Simulation summary

Q: What does DFT (r2SCAN) give for a defect pair of substitutional boron on the carbon site and substitutional oxygen on the carbon site in 4H-carborundum in P6_3mc, hexagonal (global-minimum configuration found for each charge state) (remark: not checked against measurements)?
A: The relaxation volume (charge -1, Fermi level at the valence band top) is 7.9 Å³, the relaxation volume (charge -1, Fermi level at the conduction band bottom) is 7.5 Å³, the slope of the formation energy with tensile biaxial strain in the (001) plane (charge -1, Fermi level at the valence band top) is -126 meV/%, the slope of the formation energy with tensile strain under uniaxial stress along [100] (charge -1, Fermi level at the valence band top, minimum over orientations) is -130 meV/% and the slope of the formation energy with tensile strain under uniaxial stress along [100] (charge -1, Fermi level at the valence band top, maximum over orientations) is 102 meV/%.

Task: estimate the DFT (r2SCAN) result for a defect pair of substitutional boron on the silicon site and substitutional antimony on the silicon site in zincblende Si0.5Ge0.5 (alloy with ordered site occupancies, energetically preferred defect structure taken separately for each charge) (remark: not checked against measurements).
Answer: relaxation volume (charge 0) -4.2 Å³, slope of the formation energy with tensile biaxial strain in the (001) plane (charge 0, minimum over orientations) 25 meV/%, slope of the formation energy with tensile biaxial strain in the (001) plane (charge 0, maximum over orientations) 30 meV/%, slope of the formation energy with tensile strain under uniaxial stress along [110] (charge 0, minimum over orientations) 8 meV/% and slope of the formation energy with tensile strain under uniaxial stress along [110] (charge 0, maximum over orientations) 16 meV/%

Task: estimate the hybrid DFT (HSE06) result for a titanium interstitial in α-gallium(III) nitride (global-minimum configuration found for each charge state) (remark: not checked against measurements).
Answer: relaxation volume (charge +2, Fermi level at the valence band top) 14.4 Å³, relaxation volume (charge +2, Fermi level at the conduction band bottom) 26.6 Å³, slope of the formation energy with tensile biaxial strain in the (001) plane (charge +2, Fermi level at the valence band top) -382 meV/% and slope of the formation energy with tensile strain under uniaxial stress along [100] (charge +2, Fermi level at the valence band top) -130 meV/%

Task: estimate the hybrid DFT (HSE06) result for interstitial Sb in β-Ga2O3 in C2/m (in the lowest form on its migration path) (remark: a rival form or path lies close; not checked against measurements).
Answer: relaxation volume (charge +3, Fermi level at the valence band top) 21.2 Å³ and relaxation volume (charge +3, Fermi level at the conduction band bottom) 43.4 Å³

Q: What does hybrid DFT (HSE06) give for O on N's site next to a vacancy of N in BN in F-43m (in its lowest form at each charge) (remark: not checked against measurements)?
A: The relaxation volume (charge 0) is -1.0 Å³, the slope of the formation energy with tensile biaxial strain in the (001) plane (charge 0, minimum over orientations) is 5 meV/%, the slope of the formation energy with tensile biaxial strain in the (001) plane (charge 0, maximum over orientations) is 104 meV/%, the slope of the formation energy with tensile strain under uniaxial stress along [110] (charge 0, minimum over orientations) is -158 meV/% and the slope of the formation energy with tensile strain under uniaxial stress along [110] (charge 0, maximum over orientations) is 163 meV/%.

Task: estimate the DFT (r2SCAN) result for a defect pair of a fluorine interstitial and a hydrogen interstitial in monoclinic zirconium oxide in P2_1/c, monoclinic (global-minimum configuration found for each charge state) (remark: not checked against measurements).
Answer: relaxation volume (charge +1, Fermi level at the valence band top) 0.6 Å³ and relaxation volume (charge +1, Fermi level at the conduction band bottom) 0.7 Å³

Q: What does DFT (r2SCAN) give for Si on Al's site in Al3Nb in I4/mmm (the 4d Al site, D022 structure)?
A: The relaxation volume (256-site supercell) is -3.7 Å³, the distance from the defect atom to the nearest Al atom is 2.69 Å and the Bader charge of the Si defect atom is -1.51 e.

Q: What does DD-r²SCAN give for Ag on Ge's site in rutile GeO2 in P42/mnm (in its lowest form at each charge) (remark: not checked against measurements)?
A: The relaxation volume (charge +1, Fermi level at the valence band top) is 4.9 Å³, the relaxation volume (charge +1, Fermi level at the conduction band bottom) is 13.2 Å³, the slope of the formation energy with tensile biaxial strain in the (001) plane (charge +1, Fermi level at the valence band top) is -68 meV/% and the slope of the formation energy with tensile strain under uniaxial stress along [100] (charge +1, Fermi level at the valence band top) is -18 meV/%.

Q: What does DFT (PBEsol) give for Ti on Al's site in B2 NiAl in Pm-3m (remark: not checked against measurements)?
A: The relaxation volume is 3.0 Å³, the slope of the formation energy with tensile biaxial strain in the (001) plane is -22 meV/% and the slope of the formation energy with tensile strain under uniaxial stress along [100] is -7 meV/%.

Q: What does DFT (r2SCAN) give for C on N's site next to interstitial O in β-Si3N4 in P63/m (in its lowest form at each charge) (remark: not checked against measurements)?
A: The relaxation volume (charge +1, Fermi level at the valence band top) is 12.9 Å³, the relaxation volume (charge +1, Fermi level at the conduction band bottom) is 15.2 Å³, the slope of the formation energy with tensile biaxial strain in the (001) plane (charge +1, Fermi level at the valence band top) is -494 meV/%, the slope of the formation energy with tensile strain under uniaxial stress along [100] (charge +1, Fermi level at the valence band top, minimum over orientations) is -183 meV/% and the slope of the formation energy with tensile strain under uniaxial stress along [100] (charge +1, Fermi level at the valence band top, maximum over orientations) is -103 meV/%.

Q: What does DFT (PBEsol) give for rhodium at a substitutional site in face-centered cubic iridium (remark: this method missed its lab check)?
A: The relaxation volume is -0.6 Å³, the slope of the formation energy with tensile biaxial strain in the (111) plane is 21 meV/% and the slope of the formation energy with tensile strain under uniaxial stress along [100] is 6 meV/%.

Q: What does DFT (r2SCAN) give for a defect pair of an oxygen vacancy and a hydrogen interstitial in tetragonal ZrSiO4 (zirconium orthosilicate) in I4_1/amd, tetragonal (global-minimum configuration found for each charge state) (remark: not checked against measurements)?
A: The relaxation volume (charge -2, Fermi level at the valence band top) is 2.6 Å³ and the relaxation volume (charge -2, Fermi level at the conduction band bottom) is -6.3 Å³.

Task: estimate the HSEsol result for a defect pair of an aluminum vacancy and a hydrogen interstitial in alpha-aluminium oxide in R-3c, rhombohedral (global-minimum configuration found for each charge state) (remark: not checked against measurements).
Answer: relaxation volume (charge -1, Fermi level at the valence band top) 3.3 Å³ and relaxation volume (charge -1, Fermi level at the conduction band bottom) -4.7 Å³

Q: What does DFT (r2SCAN) give for a defect pair of an oxygen vacancy and a hydrogen interstitial in hexagonal lanthanum(III) oxide in P-3m1, trigonal (global-minimum configuration found for each charge state) (remark: not checked against measurements)?
A: The relaxation volume (charge -3, Fermi level at the valence band top) is 10.1 Å³ and the relaxation volume (charge -3, Fermi level at the conduction band bottom) is 9.3 Å³.

Task: estimate the DFT (r2SCAN) result for a defect pair of substitutional aluminum on the indium site and substitutional nitrogen on the oxygen site in bixbyite indium sesquioxide (global-minimum configuration found for each charge state) (remark: not checked against measurements).
Answer: relaxation volume (charge 0) -9.6 Å³

Q: What does DFT (r2SCAN) give for hafnium at a substitutional site in cubic Au (gold) in Fm-3m, cubic (remark: the same calculation in PBEsol missed its lab check)?
A: The relaxation volume is 2.6 Å³, the slope of the formation energy with tensile biaxial strain in the (111) plane is -14 meV/% and the slope of the formation energy with tensile strain under uniaxial stress along [100] is -2 meV/%.

Q: What does hybrid DFT (HSE06) give for a copper interstitial in hafnon (hafnium orthosilicate) (minimum-energy geometry along the jump path) (remark: not checked against measurements)?
A: The relaxation volume (charge +2, Fermi level at the valence band top) is 8.4 Å³ and the relaxation volume (charge +2, Fermi level at the conduction band bottom) is 16.2 Å³.

Task: estimate the DFT (r2SCAN) result for Cu on Ni's site in NiSi2 in Fm-3m (remark: not checked against measurements).
Answer: relaxation volume 5.2 Å³, slope of the formation energy with tensile biaxial strain in the (001) plane -32 meV/% and slope of the formation energy with tensile strain under uniaxial stress along [100] -10 meV/%

Task: estimate the DFT (r2SCAN) result for substitutional sulfur on the cobalt site in fluorite-type cobalt disilicide (remark: not checked against measurements).
Answer: relaxation volume 9.0 Å³, slope of the formation energy with tensile biaxial strain in the (001) plane -89 meV/% and slope of the formation energy with tensile strain under uniaxial stress along [100] -28 meV/%

Q: What does hybrid DFT (HSE06) give for a defect pair of substitutional tin on the indium site and a gallium vacancy in monoclinic InGaZnO4 (indium gallium zinc oxide) in P2/m, monoclinic (cation-ordered structure, lowest-energy configuration for each charge state) (remark: not checked against measurements)?
A: The relaxation volume (charge -2, Fermi level at the valence band top) is 3.1 Å³, the relaxation volume (charge -2, Fermi level at the conduction band bottom) is -4.3 Å³, the slope of the formation energy with tensile biaxial strain in the (001) plane (charge -2, Fermi level at the valence band top) is -154 meV/% and the slope of the formation energy with tensile strain under uniaxial stress along [100] (charge -2, Fermi level at the valence band top) is -16 meV/%.

Task: estimate the DD-r²SCAN result for B on Si's site next to interstitial H in Si2N2O in Cmc21 (in its lowest form at each charge) (remark: not checked against measurements).
Answer: relaxation volume (charge +1, Fermi level at the valence band top) -12.0 Å³ and relaxation volume (charge +1, Fermi level at the conduction band bottom) -1.8 Å³

Task: estimate the DFT (r2SCAN) result for a defect pair of substitutional hafnium on the aluminum site and substitutional oxygen on the nitrogen site in wurtzite aluminium nitride (global-minimum configuration found for each charge state) (remark: not checked against measurements).
Answer: relaxation volume (charge +1, Fermi level at the valence band top) 8.5 Å³, relaxation volume (charge +1, Fermi level at the conduction band bottom) 15.3 Å³, slope of the formation energy with tensile biaxial strain in the (001) plane (charge +1, Fermi level at the valence band top) -98 meV/%, slope of the formation energy with tensile strain under uniaxial stress along [100] (charge +1, Fermi level at the valence band top, minimum over orientations) -48 meV/% and slope of the formation energy with tensile strain under uniaxial stress along [100] (charge +1, Fermi level at the valence band top, maximum over orientations) -18 meV/%

Task: estimate the DFT (r2SCAN) result for Pt on Rh's site next to a vacancy of Rh in Rh in Fm-3m (in the lowest form on its migration path) (remark: a rival form or path lies close; the same calculation in PBEsol missed its lab check).
Answer: relaxation volume -3.5 Å³

Task: estimate the DD-r²SCAN result for a vacancy of S next to a vacancy of S in zinc-blende ZnS in F-43m (in its lowest form at each charge) (remark: not checked against measurements).
Answer: relaxation volume (charge +2, Fermi level at the valence band top) 4.2 Å³, relaxation volume (charge +2, Fermi level at the conduction band bottom) 24.0 Å³, slope of the formation energy with tensile biaxial strain in the (001) plane (charge +2, Fermi level at the valence band top, minimum over orientations) -57 meV/%, slope of the formation energy with tensile biaxial strain in the (001) plane (charge +2, Fermi level at the valence band top, maximum over orientations) 11 meV/%, slope of the formation energy with tensile strain under uniaxial stress along [110] (charge +2, Fermi level at the valence band top, minimum over orientations) -29 meV/% and slope of the formation energy with tensile strain under uniaxial stress along [110] (charge +2, Fermi level at the valence band top, maximum over orientations) 39 meV/%

Task: estimate the DD-r²SCAN result for an osmium interstitial in diamond cubic elemental silicon in Fd-3m, cubic (global-minimum configuration found for each charge state).
Answer: relaxation volume (charge -1, Fermi level at the valence band top) -1.5 Å³, relaxation volume (charge -1, Fermi level at the conduction band bottom) 1.2 Å³, slope of the formation energy with tensile biaxial strain in the (001) plane (charge -1, Fermi level at the valence band top, minimum over orientations) 12 meV/%, slope of the formation energy with tensile biaxial strain in the (001) plane (charge -1, Fermi level at the valence band top, maximum over orientations) 12 meV/%, slope of the formation energy with tensile strain under uniaxial stress along [110] (charge -1, Fermi level at the valence band top, minimum over orientations) 6 meV/% and slope of the formation energy with tensile strain under uniaxial stress along [110] (charge -1, Fermi level at the valence band top, maximum over orientations) 6 meV/%

Task: estimate the DFT (r2SCAN) result for substitutional manganese on the zinc site in wurtzite zinc(II) oxide (global-minimum configuration found for each charge state) (remark: not checked against measurements).
Answer: relaxation volume (charge +2, Fermi level at the valence band top) 5.6 Å³, relaxation volume (charge +2, Fermi level at the conduction band bottom) 8.9 Å³, slope of the formation energy with tensile biaxial strain in the (001) plane (charge +2, Fermi level at the valence band top) -105 meV/%, slope of the formation energy with tensile strain under uniaxial stress along [100] (charge +2, Fermi level at the valence band top, minimum over orientations) -54 meV/% and slope of the formation energy with tensile strain under uniaxial stress along [100] (charge +2, Fermi level at the valence band top, maximum over orientations) -14 meV/%

Task: estimate the DFT (r2SCAN) result for substitutional tungsten on the titanium site in orthorhombic TiSi2 (titanium disilicide) in Fddd, orthorhombic (a shortest, b intermediate, c longest).
Answer: relaxation volume (192-site supercell) -3.1 Å³, distance from the defect atom to the nearest Si atom 2.56 Å and Bader charge of the W defect atom 0.14 e

Q: What does DFT (r2SCAN) give for Au on Mg's site in MgO in Fm-3m (in its lowest form at each charge) (remark: the spin is unsure; not checked against measurements)?
A: The relaxation volume (charge +1, Fermi level at the valence band top) is 8.0 Å³ and the relaxation volume (charge +1, Fermi level at the conduction band bottom) is 17.8 Å³.

Q: What does hybrid DFT (HSE06) give for an indium interstitial in anatase titania (minimum-energy geometry along the jump path) (remark: not checked against measurements)?
A: The relaxation volume (charge +3, Fermi level at the valence band top) is 25.2 Å³ and the relaxation volume (charge +3, Fermi level at the conduction band bottom) is 24.6 Å³.

Q: What does DFT (r2SCAN) give for Li on Ru's site in Ru in P63/mmc?
A: The relaxation volume (216-site supercell) is -1.2 Å³, the distance from the defect atom to the nearest Ru atom is 2.65 Å and the Bader charge of the Li defect atom is 0.83 e.

Task: estimate the hybrid DFT (HSE06) result for substitutional platinum on the silicon site in α-quartz silicon dioxide (global-minimum configuration found for each charge state) (remark: a doubtful state; depends on the cell's size; not checked against measurements).
Answer: relaxation volume (charge -1, Fermi level at the valence band top) 37.5 Å³ and relaxation volume (charge -1, Fermi level at the conduction band bottom) 20.7 Å³

Task: estimate the DFT (r2SCAN) result for Se on C's site in C in Fd-3m (in its lowest form at each charge).
Answer: relaxation volume (charge +1, Fermi level at the valence band top) 12.4 Å³, relaxation volume (charge +1, Fermi level at the conduction band bottom) 13.2 Å³, slope of the formation energy with tensile biaxial strain in the (001) plane (charge +1, Fermi level at the valence band top) -622 meV/%, slope of the formation energy with tensile strain under uniaxial stress along [110] (charge +1, Fermi level at the valence band top, minimum over orientations) -371 meV/% and slope of the formation energy with tensile strain under uniaxial stress along [110] (charge +1, Fermi level at the valence band top, maximum over orientations) -243 meV/%